[r²SCAN+rVV10] Cu2O(110) [Pn-3m] with a BaZnF4(010) [Cmc21] overlayer: minimum distance across the interface d_min = 1.93 Å
[r²SCAN+rVV10] SnS on BiI3: interlayer binding energy per unit area = 13.0 meV Å⁻², interlayer spacing = 3.55 Å, interface dipole barrier = 0.00241 eV
[r²SCAN+rVV10] SrO(100) [Fm-3m] with a Pd3Sn(100) [Pm-3m] overlayer: minimum distance across the interface d_min = 2.33 Å, potential step due to the interface dipole = 2.45 eV
[r²SCAN+rVV10] Nb(110) [Im-3m] with a ZrAl3(001) [I4/mmm] overlayer: W_sep = 4.29 J/m2, minimum distance across the interface d_min = 2.74 Å, ΔΦ (ZrAl3 relative to Nb) = -0.490 eV
[r²SCAN+rVV10 with HSE06 band edges] Rh(111) [Fm-3m]/CsICl2(11-20) [R-3m] interface (remark: this method failed a lab check: a barrier's change between two metals on one substrate): electron injection barrier = 2.28 eV, hole injection barrier = 0.927 eV
[r²SCAN+rVV10 with HSE06 band edges] Ag(100) [Fm-3m]/K3OI(100) [Pm-3m] interface (remark: this method failed a lab check: a barrier's change between two metals on one substrate): electron injection barrier = 0.773 eV, hole injection barrier = 1.58 eV
[r²SCAN+rVV10] As2Se3(010) [P21/c] with a CuAl(11-2) [C2/m] overlayer (remark: this method failed a lab check: work of separation): W_sep = 1.03 J/m2
[r²SCAN+rVV10] R-3m RbSmSe2(11-20) on R3m InSe(0001): W_sep = 0.275 J/m2, minimum distance across the interface d_min = 3.28 Å, potential step due to the interface dipole = -0.392 eV
[r²SCAN+rVV10 with HSE06 band edges] BP(110) [F-43m] on a Si(111) [Fd-3m] substrate, fit 4: valence band lineup (BP measured from Si) = -0.545 eV, conduction band lineup (BP measured from Si) = 0.290 eV
[r²SCAN+rVV10] R-3m KPrS2(0001) on Fd-3m Ge(110), fit 2: W_sep = 0.257 J/m2, minimum distance across the interface d_min = 3.46 Å, potential step due to the interface dipole = -2.31 eV
[r²SCAN+rVV10 with HSE06 band edges] MgO(100) [Fm-3m] on a GaN(100) [F-43m] substrate: valence band lineup (MgO measured from GaN) = -1.91 eV, conduction band lineup (MgO measured from GaN) = 1.78 eV; vs experiment: the interface of GaN with MgO: valence band offset = 1.1 eV (GaN's edge is the higher, plasma-enhanced MBE film, XPS), conduction band offset = 3.2 eV (MgO's edge is the higher, MBE film, XPS)
[HSE06 with spin–orbit coupling] AlAs0.9375P0.0625/AlP on AlAs0.1875P0.8125(001): conduction band lineup (AlP measured from AlAs0.9375P0.0625) = -0.180 eV, valence band lineup (AlAs0.9375P0.0625 measured from AlP) = 0.614 eV, calculated energy gap of AlAs0.9375P0.0625 = 1.75 eV, calculated energy gap of AlP = 2.18 eV
[r²SCAN+rVV10] BaTe3(101) [P-421m] with a RbO(011) [Immm] overlayer: W_sep = 0.402 J/m2, minimum distance across the interface d_min = 2.44 Å, potential step due to the interface dipole = -2.26 eV
[r²SCAN+rVV10] Sr2Ta2O7(010) [Cmcm] with a Si3N4(10-10) [P31c] overlayer: W_sep = 1.89 J/m2, minimum distance across the interface d_min = 1.64 Å, potential step due to the interface dipole = 1.01 eV
[r²SCAN+rVV10 with HSE06 band edges] GaF3(01-12) [R-3c] on an IrF3(01-12) [R-3c] substrate: valence band lineup (GaF3 measured from IrF3) = -4.30 eV, conduction band lineup (GaF3 measured from IrF3) = 0.235 eV
[r²SCAN+rVV10] PbSe(100) [Fm-3m] with a Pt(100) [Fm-3m] overlayer: minimum distance across the interface d_min = 2.48 Å, potential step due to the interface dipole = 1.76 eV
[r²SCAN+rVV10] Cu2SiS3(010) [Cc] with a Bi4Se3(0001) [R-3m] overlayer (remark: this method failed a lab check: work of separation): W_sep = 0.330 J/m2
[r²SCAN+rVV10 with HSE06 band edges] BaSi2O5(100) [Pnma] on a TiO2(100) [P42/mnm] substrate: valence band lineup (BaSi2O5 measured from TiO2) = 1.84 eV, conduction band lineup (BaSi2O5 measured from TiO2) = 5.15 eV
[r²SCAN+rVV10] HfZrO4(001) [P-1] [baddeleyite (001)] with a SrCO3(101) [Pnma] overlayer, fit 2: W_sep = 1.07 J/m2, minimum distance across the interface d_min = 2.26 Å, potential step due to the interface dipole = -1.66 eV
[r²SCAN+rVV10] Cu2HgGeS4(110) [I-42m] with a TiW(110) [Fd-3m] [bcc (110)] overlayer: minimum distance across the interface d_min = 2.36 Å, potential step due to the interface dipole = -0.575 eV
[r²SCAN] Pb2Y2O7 (space group Fd-3m, cubic): compression modulus = 158 GPa
[r²SCAN+rVV10] CdSnP2(110) [I-42d] with a Pd(110) [Fm-3m] overlayer (remark: this method failed a lab check: work of separation): W_sep = 3.23 J/m2
[r²SCAN+rVV10] F-43m CdS(110) on P-3m1 Mg3Sb2(01-11), fit 3: W_sep = 0.282 J/m2, minimum distance across the interface d_min = 2.46 Å, potential step due to the interface dipole = 0.0815 eV
[the RPA on formation and cohesion (on r²SCAN's orbitals)] MnFe2Co3 (space group P4/mmm): cohesive energy E_coh from ACFDT-RPA = 4.02 eV/atom
[r²SCAN+rVV10 with HSE06 band edges] Mn2Au(001) [I4/mmm]/MgAl2Se4(0001) [R-3m] interface (remark: this method failed a lab check: a barrier's change between two metals on one substrate): electron injection barrier = -0.242 eV, hole injection barrier = 2.20 eV
[r²SCAN+rVV10 with HSE06 band edges] P63/mmc YCuO2(10-10) on Pnma CaH2(001): valence band lineup (YCuO2 measured from CaH2) = 0.494 eV, conduction band lineup (YCuO2 measured from CaH2) = 0.293 eV
[r²SCAN+rVV10 with HSE06 band edges] PtSeS/MoSe2 bilayer: conduction band lineup (PtSeS measured from MoSe2) = -0.667 eV
[r²SCAN with HSE06 band edges] LuTa/a-Al2O3 interface (remark: a learned potential made the glass; doubtful): hole injection barrier = 4.80 eV
[r²SCAN+rVV10] AlGaAs2(100) [P-4m2] [zincblende (110)] with a TaB2(0001) [P6/mmm] overlayer, fit 2 (remark: this method failed a lab check: work of separation): W_sep = 2.90 J/m2
[r²SCAN+rVV10 with HSE06 band edges] PtSe2/MoSTe bilayer: conduction band lineup (PtSe2 measured from MoSTe) = -0.665 eV
[r²SCAN] Zn/a-Al2O3 interface (remark: a learned potential made the glass; this method failed a lab check: effective work function on HfO₂): eWF = 3.90 eV
[r²SCAN+rVV10] ScAlN2(010) [Pmc21] [wurtzite (10-10)] with a HfC(100) [Fm-3m] overlayer (remark: this method failed a lab check: work of separation): W_sep = 1.67 J/m2